Simulation summary

tetragonal SnGa<sub>2</sub>CdAs<sub>4</sub> in I-42m / r²SCAN+rVV10 / electrons per atom (filled shells, Cd 4d) 10 / band centre from the valence band top (filled shells, Cd 4d) -8.51 eV / electrons per atom (filled shells, Ga 4s) 1.1 / band centre from the valence band top (filled shells, Ga 4s) -7.21 eV / electrons per atom (filled shells, Ga 4p) 1.8 / electrons per atom (filled shells, Sn 5s) 1.3
rhombohedral Ca<sub>2</sub>NCl in R-3m / DFT (r2SCAN) / electrons per atom (filled shells, N 2p) 4.9 / band centre from the valence band top (filled shells, N 2p) -0.40 eV / electrons per atom (filled shells, Cl 3p) 5.8 / band centre from the valence band top (filled shells, Cl 3p) -4.71 eV
orthorhombic Ir<sub>5</sub>Cr<sub>3</sub> in Amm2 / DFT (r2SCAN) / electrons per atom (filled shells, Cr 3d) 5.0 / band centre from the Fermi level (filled shells, Cr 3d) -2.24 eV / electrons per atom (filled shells, Ir 5d) 7.9 / band centre from the Fermi level (filled shells, Ir 5d) -3.69 eV
orthorhombic Al<sub>2</sub>Ca<sub>5</sub>Si<sub>2</sub>N<sub>8</sub> in Pbcn / DFT (r2SCAN) / electrons per atom (filled shells, Al 3p) 1.0 / band centre from the valence band top (filled shells, Al 3p) -3.17 eV / electrons per atom (filled shells, Si 3p) 1.1 / band centre from the valence band top (filled shells, Si 3p) -4.16 eV / electrons per atom (filled shells, N 2p) 4.7 / band centre from the valence band top (filled shells, N 2p) -2.32 eV
h-MnYbO<sub>3</sub> / r²SCAN+U / electrons per atom (filled shells, Yb 5d) 1.2 / band centre from the valence band top (filled shells, Yb 5d) -3.58 eV / electrons per atom (filled shells, Yb 4f) 13 / band centre from the valence band top (filled shells, Yb 4f) -1.43 eV / electrons per atom (filled shells, Mn 3d) 4.9 / band centre from the valence band top (filled shells, Mn 3d) -3.22 eV
monoclinic Ba<sub>6</sub>Ge<sub>2</sub>NH in P2<sub>1</sub>/c / r²SCAN+rVV10 / electrons per atom (filled shells, Ba 5p) 6.0 / band centre from the valence band top (filled shells, Ba 5p) -13.71 eV / electrons per atom (filled shells, Ge 4s) 1.7 / band centre from the valence band top (filled shells, Ge 4s) -6.89 eV / electrons per atom (filled shells, Ge 4p) 4.2 / band centre from the valence band top (filled shells, Ge 4p) -0.69 eV
monoclinic BeTlNaCl<sub>4</sub> in P2<sub>1</sub>/m / r²SCAN+rVV10 / electrons per atom (filled shells, Tl 6s) 1.9 / band centre from the valence band top (filled shells, Tl 6s) -2.65 eV / electrons per atom (filled shells, Tl 6p) 0.7 / electrons per atom (filled shells, Cl 3p) 5.5 / band centre from the valence band top (filled shells, Cl 3p) -1.71 eV
RaPrCuS3 in Cmcm / r²SCAN+rVV10 / electrons per atom (filled shells, Pr 5d) 2.0 / electrons per atom (filled shells, Cu 3d) 9.7 / band centre from the valence band top (filled shells, Cu 3d) -1.58 eV / electrons per atom (filled shells, S 3p) 5.0 / band centre from the valence band top (filled shells, S 3p) -2.54 eV
hexagonal SnRhNd in P-62m / DFT (r2SCAN) / electrons per atom (filled shells, Sn 5p) 2.7 / band centre from the Fermi level (filled shells, Sn 5p) -2.67 eV
CsHg2VCl8 in P-1 / r²SCAN+rVV10 / electrons per atom (filled shells, Cl 3p) 5.5 / band centre from the valence band top (filled shells, Cl 3p) -2.74 eV
orthorhombic SnIn<sub>3</sub> in Immm / DFT (r2SCAN) / electrons per atom (filled shells, Sn 5p) 2.3 / band centre from the Fermi level (filled shells, Sn 5p) -3.06 eV
Rb2LiNd(BO3)2 in Pbcm / DFT (r2SCAN) / electrons per atom (filled shells, O 2p) 5.0 / band centre from the valence band top (filled shells, O 2p) -2.07 eV
tetragonal InZn<sub>2</sub>RuBa in P4/mmm / DFT (r2SCAN) / electrons per atom (filled shells, Ba 5p) 6.0 / band centre from the Fermi level (filled shells, Ba 5p) -14.06 eV / electrons per atom (filled shells, Ru 4d) 7.9 / band centre from the Fermi level (filled shells, Ru 4d) -1.74 eV / electrons per atom (filled shells, Zn 3d) 10 / band centre from the Fermi level (filled shells, Zn 3d) -6.75 eV
tetragonal CoLaAsN in P4/nmm / DFT (r2SCAN) / electrons per atom (filled shells, As 4s) 1.4 / band centre from the Fermi level (filled shells, As 4s) -11.89 eV / electrons per atom (filled shells, As 4p) 3.2 / band centre from the Fermi level (filled shells, As 4p) -4.85 eV / electrons per atom (filled shells, N 2p) 3.9 / band centre from the Fermi level (filled shells, N 2p) -3.61 eV
rhombohedral In<sub>2</sub>ZnPbO<sub>6</sub> in R3 / DFT (r2SCAN) / electrons per atom (filled shells, In 5s) 0.6 / band centre from the valence band top (filled shells, In 5s) -4.59 eV / electrons per atom (filled shells, In 5p) 0.7 / band centre from the valence band top (filled shells, In 5p) -2.89 eV / electrons per atom (filled shells, O 2p) 5.0 / band centre from the valence band top (filled shells, O 2p) -1.97 eV
trigonal GaZnAgF<sub>6</sub> in P-31c / DFT (r2SCAN) / electrons per atom (filled shells, Ag 4d) 10 / band centre from the valence band top (filled shells, Ag 4d) -0.56 eV / electrons per atom (filled shells, Zn 3d) 10 / band centre from the valence band top (filled shells, Zn 3d) -4.62 eV / electrons per atom (filled shells, Ga 4s) 0.4 / band centre from the valence band top (filled shells, Ga 4s) -7.58 eV
triclinic C<sub>30</sub>H<sub>38</sub>S<sub>12</sub> in P-1 / r²SCAN+rVV10 / electrons per atom (filled shells, C 2p) 3.1 / electrons per atom (filled shells, H 1s) 0.7 / band centre from the valence band top (filled shells, H 1s) -6.41 eV / electrons per atom (filled shells, S 3p) 3.9 / band centre from the valence band top (filled shells, S 3p) -4.85 eV
orthorhombic CdAg<sub>2</sub>I<sub>2</sub>Br<sub>2</sub> in Pmn2<sub>1</sub> / r²SCAN+rVV10 / electrons per atom (filled shells, Ag 4d) 9.9 / band centre from the valence band top (filled shells, Ag 4d) -2.53 eV / electrons per atom (filled shells, Cd 4d) 10 / band centre from the valence band top (filled shells, Cd 4d) -8.18 eV / electrons per atom (filled shells, I 5p) 5.5 / band centre from the valence band top (filled shells, I 5p) -2.07 eV
NaAlO2 in P41212 / DFT (r2SCAN) / electrons per atom (filled shells, Al 3p) 0.7 / band centre from the valence band top (filled shells, Al 3p) -2.80 eV / electrons per atom (filled shells, O 2p) 5.3 / band centre from the valence band top (filled shells, O 2p) -1.79 eV
hexagonal Pt<sub>3</sub>LaGe<sub>2</sub> in P6<sub>3</sub>/mmc / DFT (r2SCAN) / electrons per atom (filled shells, Ge 4s) 1.4 / band centre from the Fermi level (filled shells, Ge 4s) -9.25 eV / electrons per atom (filled shells, Ge 4p) 2.8 / band centre from the Fermi level (filled shells, Ge 4p) -3.89 eV
hexagonal BaMnCO<sub>3</sub>F<sub>2</sub> in P6<sub>3</sub>/m / r²SCAN+U / electrons per atom (filled shells, O 2p) 4.9 / band centre from the valence band top (filled shells, O 2p) -4.50 eV / electrons per atom (filled shells, F 2p) 5.8 / band centre from the valence band top (filled shells, F 2p) -3.89 eV
tetragonal VLaSi in P4/nmm / DFT (r2SCAN) / electrons per atom (filled shells, La 5d) 2.3 / band centre from the Fermi level (filled shells, La 5d) -1.76 eV / electrons per atom (filled shells, La 4f) 0.1 / band centre from the Fermi level (filled shells, La 4f) -1.30 eV / electrons per atom (filled shells, V 3d) 3.9 / band centre from the Fermi level (filled shells, V 3d) -1.35 eV
tetragonal InHgLiF<sub>6</sub> in P4<sub>2</sub>nm / DFT (r2SCAN) / electrons per atom (filled shells, F 2p) 5.7 / band centre from the valence band top (filled shells, F 2p) -2.34 eV
tetragonal Am<sub>2</sub>Mn<sub>2</sub>BaO<sub>7</sub> in I4/mmm / r²SCAN+U / electrons per atom (filled shells, Am 5f) 6.2 / band centre from the Fermi level (filled shells, Am 5f) -0.95 eV / electrons per atom (filled shells, O 2p) 5.0 / band centre from the Fermi level (filled shells, O 2p) -3.97 eV
trigonal AlGaPd<sub>4</sub>La<sub>2</sub> in P-3m1 / DFT (r2SCAN) / electrons per atom (filled shells, La 5d) 2.0 / band centre from the Fermi level (filled shells, La 5d) -2.54 eV / electrons per atom (filled shells, La 4f) 0.2 / band centre from the Fermi level (filled shells, La 4f) -2.37 eV / electrons per atom (filled shells, Pd 4d) 9.3 / band centre from the Fermi level (filled shells, Pd 4d) -3.47 eV
trigonal Hg<sub>5</sub>SeS<sub>4</sub> in P3m1 / r²SCAN+rVV10 / electrons per atom (filled shells, Hg 5d) 10 / band centre from the Fermi level (filled shells, Hg 5d) -6.72 eV / electrons per atom (filled shells, Se 4p) 5.0 / band centre from the Fermi level (filled shells, Se 4p) -2.59 eV / electrons per atom (filled shells, S 3p) 5.0 / band centre from the Fermi level (filled shells, S 3p) -3.01 eV
Rb2OsO2F4 in C2/m / DFT (r2SCAN) / electrons per atom (filled shells, F 2p) 5.6 / band centre from the valence band top (filled shells, F 2p) -4.26 eV
tetragonal Pt<sub>2</sub>LaGe<sub>3</sub> in I4/mmm / DFT (r2SCAN) / electrons per atom (filled shells, Ge 4s) 1.4 / band centre from the Fermi level (filled shells, Ge 4s) -8.96 eV / electrons per atom (filled shells, Ge 4p) 2.7 / band centre from the Fermi level (filled shells, Ge 4p) -3.65 eV
cubic AlRhTiMg in F-43m / DFT (r2SCAN) / electrons per atom (filled shells, Ti 3d) 3.0 / band centre from the valence band top (filled shells, Ti 3d) -1.44 eV / electrons per atom (filled shells, Rh 4d) 8.4 / band centre from the valence band top (filled shells, Rh 4d) -2.73 eV / electrons per atom (filled shells, Al 3p) 2.9 / band centre from the valence band top (filled shells, Al 3p) -2.60 eV
tetragonal YCeS<sub>2</sub>F<sub>2</sub> in P4mm / DFT (r2SCAN) / electrons per atom (filled shells, S 3p) 4.7 / band centre from the Fermi level (filled shells, S 3p) -3.27 eV / electrons per atom (filled shells, F 2p) 5.5 / band centre from the Fermi level (filled shells, F 2p) -7.16 eV
tetragonal BiCo<sub>2</sub>Y<sub>5</sub> in I4/mcm / DFT (r2SCAN) / electrons per atom (filled shells, Y 4d) 2.1 / band centre from the Fermi level (filled shells, Y 4d) -1.61 eV / electrons per atom (filled shells, Co 3d) 7.8 / band centre from the Fermi level (filled shells, Co 3d) -1.76 eV / electrons per atom (filled shells, Bi 6s) 1.6 / band centre from the Fermi level (filled shells, Bi 6s) -11.35 eV
triclinic Zn<sub>2</sub>MnP<sub>2</sub>O<sub>8</sub> in P-1 / r²SCAN+U / electrons per atom (filled shells, O 2p) 5.1 / band centre from the valence band top (filled shells, O 2p) -4.17 eV